Simulation summary

compound	space group	method	Voigt–Reuss–Hill shear modulus [GPa]	Young's modulus E in the Hill approximation [GPa]	stiffness matrix element C11 [GPa]	stiffness matrix element C12 [GPa]	stiffness matrix element C44 [GPa]
CSiO4	No. 216	DFT-LDA	67.48	180.7	239.7	161.1	96.92